Calculated properties

Al(C$_2$H$_5$)$_3$ on Al/Ir-terminated IrAl(110) with 15.6 preadsorbed Ir atoms per nm², 1.02 nm² cell by rev-vdW-DF2 (remark: a bond is so stretched that an adsorbate may be little more than its pieces; an adsorbed state may be short-lived; it may split as it lands) -> shortest bond from adsorbate Al to surface Ir 2.47 Å, shortest bond from adsorbate C to surface Ir 2.13 Å, longest C-C bond length within the adsorbate 1.54 Å, Al-C bond length within the adsorbate 1.97 Å